{"formula": "H_i in the interfacial region of GeO2 on Ge(110)", "case": "0.9 Å into the amorphous GeO2 from interface 2, bonded to 1 O at charge +1, bonded to 1 O at charge -1, Fermi level at the VBM of Ge, against H2 molecules", "xc": "HISS", "remark": "one site in one model; not checked against measurements", "formation energy, charge state +1 [eV]": -0.30}
{"formula": "atomic H adsorbed on Si-terminated CoSi2(111) precovered with 3.4 (EtCp) per nm²", "case": "lateral cell area: 1.49 nm²", "xc": "RPBE//rev-vdW-DF2", "remark": "the same calculation in rev-vdW-DF2 missed its lab check on clean surfaces; the layer has a lower arrangement that the search missed", "H2(g)-referenced formation energy [eV]": -0.37}
{"formula": "oxygen interstitial (O_i) in a-In-Ga-Zn-O with In:Ga:Zn = 4:2:3", "case": "at a site where it rests at charge 0 as a peroxide ion, with O bonded to In at 2.14 Å, In at 2.25 Å, In at 2.34 Å, and O bonded to In at 2.15 Å, Fermi level at the conduction band minimum, against ½O2", "xc": "HISS", "remark": "a learned potential made the glass; not checked against measurements, and a related check on crystals missed; a single hole may be bound too weakly; one site in one model", "formation energy of the defect in the -1 charge state [eV]": 0.22}
{"formula": "SiH2CH3 adsorbed on Ru/Si-terminated CsCl-type RuSi(110) precovered with 2.1 tmm per nm²", "case": "0.97 nm² cell, tmm: trimethylenemethane", "xc": "rev-vdW-DF2", "remark": "this method missed its lab check on clean surfaces", "energy of formation from CH4(g), SiH4(g) and H2(g) [eV]": -1.14, "E_ads − E_ads(clean surface), positive if weaker [eV]": 0.03}
{"formula": "CH3CHI adsorbed on Ir(111) precovered with 1.9 (MeCp) per nm²", "case": "1.61 nm² cell", "xc": "rev-vdW-DF2", "remark": "this method missed its lab check on clean surfaces", "energy of formation from CH4(g), HI(g) and H2(g) [eV]": 0.55}
{"formula": "SiCH3 adsorbate on a Si/Ti-terminated (131) slab of C54-type TiSi2 (bulk axes a < b < c)", "xc": "rev-vdW-DF2", "remark": "this method missed its lab check", "energy of formation from CH4(g), SiH4(g) and H2(g) [eV]": -0.79}
{"formula": "interstitial H near the interface of amorphous SiO2 on β-Ga2O3(-201)", "case": "5.2 Å into the β-Ga2O3 from interface 1, bonded to 1 O at charge +1, bonded to 1 Ga at charge -1, Fermi level at the VBM of β-Ga2O3, against H2 molecules", "xc": "HISS", "remark": "one site in one model; not checked against measurements", "formation energy, charge state -1 [eV]": 5.61}
{"formula": "atomic H adsorbed on Al/Rh-terminated RhAl(110) precovered with 8.9 CH3 per nm²", "case": "1.01 nm² cell", "xc": "rev-vdW-DF2", "remark": "this method missed its lab check on clean surfaces", "H2(g)-referenced formation energy [eV]": -0.12, "E_ads − E_ads(clean surface), positive if weaker [eV]": 0.38}
{"formula": "C2H5 adsorbed on the Mo(110) surface precovered with 5.3 × 10^14 Br atoms/cm²", "case": "lateral cell area: 1.12 nm²", "xc": "optB88-vdW//rev-vdW-DF2", "remark": "the same calculation in rev-vdW-DF2 missed its lab check on clean surfaces; the layer rearranges into a higher form than its reference, and a lower one may exist", "E_f (vs. CH4(g), H2(g)) [eV]": 1.13, "E_ads − E_ads(clean surface), positive if weaker [eV]": 0.64}
{"formula": "O vacancy close to the o-HfO2(100)/a-SiO2 heterointerface", "case": "5.7 Å into the orthorhombic HfO2 from interface 2, at a site bonded to 3 Hf, Fermi level at the VBM of orthorhombic HfO2, against O2 molecules", "xc": "HISS", "remark": "one site in one model; a nearby site is lower; a lower state of another sort isn't counted; not checked against measurements", "formation energy, charge state +2 [eV]": -2.00}
{"formula": "chlorine interstitial (Cl_i) in a-InGaZnO4 quenched at a rate of 270 K/ps", "case": "site where the defect resides as a chloride anion in charge state -1, Cl coordinated by Zn (2.38 Å), Zn (2.40 Å) and In (2.75 Å), Fermi level at the conduction band minimum, relative to ½Cl2", "xc": "DD-PBE0", "remark": "a learned potential made the glass; not checked against measurements; one site in one model", "formation energy of the defect in the -1 charge state [eV]": -1.41}
{"formula": "In_P near the interface of pseudomorphic In0.5Ga0.5As on InP(001)", "case": "5.2 Å into the InP from interface 1, at a site bonded to 4 In, Fermi level at the VBM of In0.5Ga0.5As, against tetragonal In and black P", "xc": "r2SCAN", "remark": "one site in one model; not converged with the cell's size; not checked against measurements", "formation energy, charge state +2 [eV]": 3.16}
{"formula": "RhCl adsorbed on the Rh(211) surface precovered with 15.0 × 10^14 O atoms/cm²", "case": "lateral cell area: 1.07 nm²", "xc": "r2SCAN+rVV10//rev-vdW-DF2", "remark": "the same calculation in rev-vdW-DF2 missed its lab check on clean surfaces; the surface itself rearranges; the layer rearranges into a higher form than its reference, and a lower one may exist; the search may have missed a lower arrangement of the layer; the slab's lower magnetic state isn't used", "formation energy E_f with respect to solid rhodium and gaseous HCl and H2 [eV]": -0.15, "E_ads − E_ads(clean surface), positive if weaker [eV]": 1.23}
{"formula": "O_i point defect near the interface of a-La2O3 on a-SiO2", "case": "4.4 Å into the amorphous La2O3 from interface 1, bonded to 2 La + 1 Si at charge +2, bonded to 2 La + 1 Si at charge -2, Fermi level at the VBM of amorphous La2O3, against O2 molecules", "xc": "HSE06", "remark": "one site in one model; includes a wider rearrangement of the stack; the defect moves or rebonds away from this site; not converged with the cell's size; its depth differs with its charge; not checked against measurements", "formation energy, charge state +1 [eV]": -0.96}
{"formula": "CHCN adsorbed on Al/Cu-terminated θ-CuAl2(101)", "xc": "rev-vdW-DF2", "remark": "this method missed its lab check", "energy of formation from CH4(g), NH3(g) and H2(g) [eV]": 3.03}
{"formula": "SiH3 adsorbed on Si-terminated MnP-type RhSi(011) (axes b < a < c) precovered with 4.4 CH2CHCH2 per nm²", "case": "1.58 nm² cell", "xc": "rev-vdW-DF2", "remark": "this method missed its lab check on clean surfaces", "E_f (vs. SiH4(g), H2(g)) [eV]": -0.77}
{"formula": "O vacancy near the interface of ZrO2/SiO2 on Si(001)", "case": "0.4 Å into the amorphous SiO2 from interface 3, the second interface of SiO2 with ZrO2, at a site bonded to 1 Si + 2 Zr, Fermi level at the VBM of Si, against O2 molecules", "xc": "HSE06", "remark": "one site in one model; not checked against measurements", "formation energy, charge state +2 [eV]": 5.67, "formation energy, charge state 0 [eV]": 5.46}
{"formula": "interstitial H near the interface of SiO2 on relaxed Si0.75Ge0.25(001)", "case": "8.6 Å into the Si0.75Ge0.25 from interface 1, bonded to 2 Si at charge +1, bonded to 1 Si at charge -1, Fermi level at the VBM of Si0.75Ge0.25, against H2 molecules", "xc": "r2SCAN", "remark": "one site in one model; its depth differs with its charge; not checked against measurements", "formation energy, charge state -1 [eV]": 1.79}
{"formula": "As vacancy near the interface of Al2O3 on As-terminated GaAs(001)", "case": "6.5 Å into the GaAs from interface 1, the upper As-terminated (001) face of GaAs against Al2O3, at a site bonded to 4 Ga, Fermi level at the VBM of GaAs, against grey As", "xc": "HSE06", "remark": "one site in one model; not checked against measurements", "formation energy, charge state +3 [eV]": 3.16, "formation energy, charge state +2 [eV]": 3.25, "formation energy, charge state +1 [eV]": 2.88, "formation energy, charge state 0 [eV]": 3.64}
{"formula": "C2H5 adsorbed on the Ru(0001) surface precovered with 9.8 × 10^14 O atoms/cm²", "case": "lateral cell area: 1.02 nm²", "xc": "RPBE//rev-vdW-DF2", "remark": "the same calculation in rev-vdW-DF2 missed its lab check on clean surfaces; the layer rearranges into a higher form than its reference, and a lower one may exist", "E_f (vs. CH4(g), H2(g)) [eV]": 2.27, "E_ads − E_ads(clean surface), positive if weaker [eV]": 0.63}
{"formula": "SiHI2 on CoSi(100), Co/Si-terminated, precovered with EtCp at 1.9 nm⁻²", "case": "lateral cell area: 1.56 nm²", "xc": "optB88-vdW//rev-vdW-DF2", "remark": "the same calculation in rev-vdW-DF2 missed its lab check on clean surfaces", "energy of formation from HI(g), SiH4(g) and H2(g) [eV]": -3.56}
{"formula": "Zr(cyclo[C(CH2)CHCHCHCH])(CH3O)(MeCp)(CH3) adsorbed on Al-terminated D023-ZrAl3(110)", "xc": "rev-vdW-DF2", "remark": "this method missed its lab check", "formation energy relative to Zr(s), CH4(g), H2O(g) and H2(g) [eV]": 10.13}
{"formula": "In on Al's site near the interface of Al2O3 on As-terminated In0.5Ga0.5As(001)", "case": "0.2 Å into the amorphous Al2O3 from interface 1, the upper As-terminated (001) face of In0.5Ga0.5As against Al2O3, at a site bonded to 1 As + 4 O, Fermi level at the VBM of In0.5Ga0.5As, against tetragonal In and fcc Al", "xc": "HISS", "remark": "one site in one model; includes a wider rearrangement of the stack; not converged with the cell's size; a hybrid's energy for a metal is a doubtful reference; not checked against measurements", "formation energy, charge state 0 [eV]": 2.92, "formation energy, charge state -1 [eV]": 3.46, "formation energy, charge state -2 [eV]": 4.22}
{"formula": "N at the O site near the Al0.25Ga0.75N(0001) interface with Al2O3 on top", "case": "4.5 Å into the amorphous Al2O3 from interface 2, the N face, (000-1), of Al0.25Ga0.75N against Al2O3, at a site bonded to 3 Al, Fermi level at the VBM of Al0.25Ga0.75N, against N2 molecules and O2 molecules", "xc": "HSE06", "remark": "one site in one model; not checked against measurements", "formation energy, charge state +1 [eV]": 3.90, "formation energy, charge state 0 [eV]": 5.09, "formation energy, charge state -1 [eV]": 6.98}
{"formula": "CH3CH2CH2C on η2-CuAl(001), Al/Cu termination, axes chosen so that b < c < a", "xc": "RPBE//rev-vdW-DF2", "remark": "the same calculation in rev-vdW-DF2 missed its lab check", "E_f (vs. CH4(g), H2(g)) [eV]": 4.34}
{"formula": "substitutional Ga on an Si site near the amorphous SiO2/amorphous InGaZnO4 interface", "case": "0.1 Å into the amorphous SiO2 from interface 1, at a site bonded to 4 O, Fermi level at the VBM of amorphous InGaZnO4, against α-Ga and Si", "xc": "HSE06", "remark": "one site in one model; a hybrid's energy for a metal is a doubtful reference; not checked against measurements", "formation energy, charge state 0 [eV]": 5.04, "formation energy, charge state -1 [eV]": 6.10}
{"formula": "In on Al's site near the interface of amorphous Al2O3 on amorphous InGaZn4O7", "case": "0.3 Å into the amorphous Al2O3 from interface 2, at a site bonded to 4 O, Fermi level at the VBM of amorphous InGaZn4O7, against tetragonal In and fcc Al", "xc": "r2SCAN", "remark": "one site in one model; not checked against measurements", "formation energy, charge state 0 [eV]": 4.45}
{"formula": "near-interface arsenic vacancy in the HfO2/In-terminated InAs(001) stack", "case": "1.9 Å into the InAs from interface 1, the upper cation-terminated (001) face of InAs against HfO2, at a site bonded to 4 In, Fermi level at the VBM of InAs, against grey As", "xc": "HISS", "remark": "one site in one model; not checked against measurements", "formation energy, charge state +3 [eV]": 1.53, "formation energy, charge state +2 [eV]": 2.00, "formation energy, charge state 0 [eV]": 3.18, "formation energy, charge state -4 [eV]": 8.74}
{"formula": "fluorine interstitial (F_i) in a-In-Ga-Zn-O with In:Ga:Zn = 2:2:1", "case": "site where it relaxes to a fluoride ion in the -1 charge state, d(F–Zn) = 2.00 Å, d(F–In) = 2.20, 2.47 Å, EF = EC, μ_F = ½E(F2)", "xc": "HSE06 (relaxed in HSE06)", "remark": "a learned potential made the glass; not checked against measurements; one site in one model; includes a lasting rearrangement of the glass", "formation energy of the defect in the -1 charge state [eV]": -3.18}
{"formula": "CHCCHCHCO on the (111) surface of platinum", "xc": "RPBE//rev-vdW-DF2", "remark": "the same calculation in rev-vdW-DF2 missed its lab check", "energy of formation from CH4(g), H2O(g) and H2(g) [eV]": 7.56}
{"formula": "Pt(CH3)3Cp adsorbed on Si-terminated PtSi(011) (axes b < a < c) precovered with 15.8 Si per nm²", "case": "lateral cell area: 1.58 nm²", "xc": "RPBE//rev-vdW-DF2", "remark": "the same calculation in rev-vdW-DF2 missed its lab check on clean surfaces; the search may have missed a lower arrangement of the layer", "formation energy (against Pt(CH3)3Cp(g)) [eV]": 0.40}
{"formula": "interstitial Cl in non-crystalline Ga-Zn oxide of metal ratio Ga:Zn = 5:1", "case": "site where it relaxes to chloride at q = -1, with Cl–Zn bonds of 2.24 and 2.45 Å, Fermi level at the CBM, referenced to ½Cl2", "xc": "HSE06", "remark": "a learned potential made the glass; not checked against measurements; one site in one model; includes a lasting rearrangement of the glass", "formation energy of the defect in the -1 charge state [eV]": -1.16}